* amorphous SiO2 with 4.1 OH/nm², reaction O-H* + Hf(NEtMe)4 → O-Hf(NEtMe)3* + HNEtMe (Hf(NEtMe)4 = tetrakis(ethylmethylamido)hafnium) at a full inhibitor layer of (dimethylamino)trimethylsilane (bound by SiMe3(NMe2) + H* → SiC3H9* + C2H7N; 2.8 per nm²), less one molecule per cell,, 1.45 nm² surface unit cell, gas-phase pressure of 10 Pa: transition-state theory on rev-vdW-DF2//r2SCAN+rVV10 (remark: not checked against measurements; from a constrained structure, not a true saddle; one patch of a glass that a learned potential made; the slab has a lower form; with estimated vibrations) log10 of the site-normalized net reaction rate in s⁻¹ at 150 °C, with competing channels neglected -6.0, log10 of the site-normalized net reaction rate in s⁻¹ at 250 °C, with competing channels neglected -6.3, log10 of the site-normalized net reaction rate in s⁻¹ at 350 °C, with competing channels neglected -6.6
* clean Co(0001), reaction HfCl4 → HfCl3* + Cl* at a full inhibitor layer of butanethiol (bound by BuSH → C4H9S* + ½ H2; 6.1 per nm²), 1.47 nm² surface unit cell, gas-phase pressure of 10 Pa: transition-state theory on optB88-vdW//r2SCAN+rVV10 (remark: not checked against measurements; an inhibitor lifts off the surface, over an unknown barrier; from a constrained structure, not a true saddle; includes a rearrangement of the surface; the final products' energy is unknown; with estimated vibrations) log10 of the site-normalized net reaction rate in s⁻¹ at 150 °C, with competing channels neglected -24.9, log10 of the site-normalized net reaction rate in s⁻¹ at 250 °C, with competing channels neglected -20.2, log10 of the site-normalized net reaction rate in s⁻¹ at 350 °C, with competing channels neglected -17.1
* amorphous Si3N4 with 4.3×10¹⁴ cm⁻² NH2 and 4.3×10¹⁴ cm⁻² NH, reaction N-[C6H12BO2]* + MoCl5 → N-MoCl4* + [C6H12BO2]Cl at a full inhibitor layer of pinacolborane (bound by HBpin + H* → BC6H12O2* + H2; 1.7 per nm²), 1.16 nm² surface unit cell, gas-phase pressure of 10 Pa: transition-state theory on r2SCAN+rVV10 (remark: not checked against measurements; its edge-sharing tetrahedra may be unusually reactive; one patch of a glass that a learned potential made; the slab has a lower form; with estimated vibrations) log10 of the site-normalized net reaction rate in s⁻¹ at 250 °C, with competing channels neglected -13.3, log10 of the site-normalized net reaction rate in s⁻¹ at 400 °C, with competing channels neglected -10.6, log10 of the site-normalized net reaction rate in s⁻¹ at 550 °C, with competing channels neglected -8.8
* amorphous HfO2 with 6.7 OH/nm², reaction O-[C3H9Si]* + Hf(MeCp)2Me(OMe) → O-Hf(MeCp)2(OMe)* + [C3H9Si]Me (Hf(MeCp)2Me(OMe) = methoxo(methyl)bis(methylcyclopentadienyl)hafnium) at a full inhibitor layer of (dimethylamino)trimethylsilane (bound by SiMe3(NMe2) + H* → SiC3H9* + C2H7N; 2.5 per nm²), less one molecule per cell,, 1.19 nm² surface unit cell, gas-phase pressure of 10 Pa: transition-state theory on HSE06-D3(BJ)//r2SCAN+rVV10 (remark: not checked against measurements; an unconfirmed saddle; one patch of a glass that a learned potential made; with estimated vibrations) log10 of the site-normalized net reaction rate in s⁻¹ at 150 °C, with competing channels neglected -28.5, log10 of the site-normalized net reaction rate in s⁻¹ at 250 °C, with competing channels neglected -23.6, log10 of the site-normalized net reaction rate in s⁻¹ at 350 °C, with competing channels neglected -20.6
* clean Ru(0001), reaction Hf(OtBu)4 → Hf(OtBu)3* + OtBu* (Hf(OtBu)4 = tetrakis(tert-butoxo)hafnium) at a full inhibitor layer of ethanol (bound by EtOH → C2H5O* + ½ H2; 5.7 per nm²), less one molecule per cell,, 1.57 nm² surface unit cell, gas-phase pressure of 10 Pa: transition-state theory on rev-vdW-DF2//r2SCAN+rVV10 (remark: not checked against measurements; from a constrained structure, not a true saddle; the final products' energy is unknown; the inhibitors move aside, over an unknown barrier; with estimated vibrations) log10 of the site-normalized net reaction rate in s⁻¹ at 150 °C, with competing channels neglected -39.1, log10 of the site-normalized net reaction rate in s⁻¹ at 250 °C, with competing channels neglected -32.7, log10 of the site-normalized net reaction rate in s⁻¹ at 350 °C, with competing channels neglected -28.3
* clean W(110), reaction [C5H14NSi]* + MoCp2H2 → H* + [C5H14NSi]MoH(C5H5)2* (MoCp2H2 = bis(cyclopentadienyl)dihydridomolybdenum) at a full inhibitor layer of (dimethylamino)trimethylsilane (bound by SiMe3(NMe2) → SiC5H14N* + ½ H2; 2.0 per nm²), 1.48 nm² surface unit cell, gas-phase pressure of 10 Pa: transition-state theory on r2SCAN+rVV10 (remark: not checked against measurements; a structure isn't fully relaxed; from a constrained structure, not a true saddle; the final products' energy is unknown; with estimated vibrations) log10 of the site-normalized net reaction rate in s⁻¹ at 150 °C, with competing channels neglected -43.8, log10 of the site-normalized net reaction rate in s⁻¹ at 250 °C, with competing channels neglected -35.6, log10 of the site-normalized net reaction rate in s⁻¹ at 350 °C, with competing channels neglected -30.1
* clean (100) surface of TiN, reaction WF6 → WF6* (between the inhibitors) at a full inhibitor layer of aniline (bound by aniline → C6H6N* + ½ H2; 4.5 per nm²), less one molecule per cell,, 1.78 nm² surface unit cell, gas-phase pressure of 10 Pa: transition-state theory on optB88-vdW//r2SCAN+rVV10 (remark: not checked against measurements; from a constrained structure, not a true saddle; the adsorbed precursor is ionized, so this holds only at about one per cell; the top may be a constrained point on the way into the layer; with estimated vibrations) log10 of the site-normalized net reaction rate in s⁻¹ at 250 °C, with competing channels neglected 4.0, log10 of the site-normalized net reaction rate in s⁻¹ at 400 °C, with competing channels neglected 3.2, log10 of the site-normalized net reaction rate in s⁻¹ at 550 °C, with competing channels neglected 0.6
* Si(100)-(2×1), with one H on each dimer atom, reaction HfCp2Cl2 → Hf(C5H5)2Cl* + Cl* (opening one of the surface's Si-Si bonds; HfCp2Cl2 = dichlorobis(cyclopentadienyl)hafnium), 1.18 nm² cell, gas at 10 Pa: transition-state theory on rev-vdW-DF2//r2SCAN+rVV10 (remark: this method missed its lab check on sticking probabilities; a lower path may exist; the product can fall back, so it assumes a further step that takes 1 s; the saddle may be that of another motion; with estimated vibrations) log10 of the site-normalized net reaction rate in s⁻¹ at 150 °C, with competing channels neglected -20.9, log10 of the site-normalized net reaction rate in s⁻¹ at 250 °C, with competing channels neglected -17.4, log10 of the site-normalized net reaction rate in s⁻¹ at 350 °C, with competing channels neglected -16.4, log10 of the site-normalized net reaction rate in s⁻¹ at 450 °C, with competing channels neglected -16.1
* m-ZrO2(-111) hydroxylated with 4.5 bridging OH nm⁻², reaction O-H* + HfCl4 → O-HfCl3* + HCl at a full inhibitor layer of acetylacetone (enol) (bound by Hacac + OH* → C5H7O2* + H2O; 3.0 per nm²), less one molecule per cell,, 1.33 nm² surface unit cell, gas-phase pressure of 10 Pa: transition-state theory on rev-vdW-DF2//r2SCAN+rVV10 (remark: not checked against measurements; a lower path may exist; from a constrained structure, not a true saddle; the reference layer relaxed to a lower form; the top may be a constrained point on the way into the layer; with estimated vibrations) log10 of the site-normalized net reaction rate in s⁻¹ at 150 °C, with competing channels neglected 4.1, log10 of the site-normalized net reaction rate in s⁻¹ at 250 °C, with competing channels neglected 4.1, log10 of the site-normalized net reaction rate in s⁻¹ at 350 °C, with competing channels neglected 4.1
* model Ru native oxide: disordered RuO2 overlayer on Ru(0001), 3.8 OH per nm², reaction [C2H3O2]* + Hf(NMe2)4 → NMe2* + [C2H3O2]Hf(NMe2)3* (Hf(NMe2)4 = tetrakis(dimethylamido)hafnium) at a full inhibitor layer of acetic acid (bound by AcOH + OH* → C2H3O2* + H2O; 3.8 per nm²), 1.57 nm² surface unit cell, gas-phase pressure of 10 Pa: transition-state theory on optB88-vdW//r2SCAN+rVV10 (remark: not checked against measurements; from a constrained structure, not a true saddle; its electronic state is in doubt; one patch of a glass that a learned potential made; other bonds change too; the product can fall back, so it assumes a further step that takes 1 s; with estimated vibrations) log10 of the site-normalized net reaction rate in s⁻¹ at 150 °C, with competing channels neglected 1.0, log10 of the site-normalized net reaction rate in s⁻¹ at 250 °C, with competing channels neglected -2.7, log10 of the site-normalized net reaction rate in s⁻¹ at 350 °C, with competing channels neglected -5.2
* amorphous Ta2O5 with 4.7 OH/nm², reaction O-H* + Mo(NMe2)4 → O-Mo(NMe2)3* + HNMe2 (with further changes of bonds; Mo(NMe2)4 = tetrakis(dimethylamido)molybdenum), 1.27 nm² surface unit cell, gas-phase pressure of 10 Pa: transition-state theory on rev-vdW-DF2//r2SCAN+rVV10 (remark: this method missed its lab check on sticking probabilities; a spin crossing wasn't calculated; one patch of a glass that a learned potential made; other bonds change too; the path was followed in a higher electronic state; the slab has a lower form; with estimated vibrations) log10 of the site-normalized net reaction rate in s⁻¹ at 150 °C, with competing channels neglected 1.6, log10 of the site-normalized net reaction rate in s⁻¹ at 250 °C, with competing channels neglected 1.0, log10 of the site-normalized net reaction rate in s⁻¹ at 350 °C, with competing channels neglected 0.6, log10 of the site-normalized net reaction rate in s⁻¹ at 450 °C, with competing channels neglected 0.4
* amorphous Al2O3 with 7.2 OH per nm², reaction OH* + tBuCOOH → O2CtBu* + H2O (tBuCOOH = pivalic acid), 1.11 nm² cell, gas at 10 Pa: transition-state theory on HSE06-D3(BJ)//r2SCAN+rVV10 (remark: r2SCAN+rVV10 missed its lab check on sticking probabilities; includes a surface proton's move; one patch of a glass that a learned potential made; other bonds change too; the slab has a lower form; with estimated vibrations) log10 of the site-normalized net reaction rate in s⁻¹ at 150 °C, with competing channels neglected 1.7, log10 of the site-normalized net reaction rate in s⁻¹ at 250 °C, with competing channels neglected 4.1, log10 of the site-normalized net reaction rate in s⁻¹ at 350 °C, with competing channels neglected 4.0, log10 of the site-normalized net reaction rate in s⁻¹ at 450 °C, with competing channels neglected 3.8
* clean Pt(111), reaction Hf(NMe2)4 → C8H23HfN4* + H* (by C-H scission; Hf(NMe2)4 = tetrakis(dimethylamido)hafnium) at a full inhibitor layer of bis(dimethylamino)dimethylsilane (bound by SiMe2(NMe2)2 → SiC6H17N2* + ½ H2; 1.2 per nm²), 1.67 nm² surface unit cell, gas-phase pressure of 10 Pa: transition-state theory on r2SCAN+rVV10 (remark: not checked against measurements; an unconfirmed saddle; assumes that the H is carried off; other bonds change too; with estimated vibrations) log10 of the site-normalized net reaction rate in s⁻¹ at 150 °C, with competing channels neglected 4.1, log10 of the site-normalized net reaction rate in s⁻¹ at 250 °C, with competing channels neglected 3.7, log10 of the site-normalized net reaction rate in s⁻¹ at 350 °C, with competing channels neglected 2.4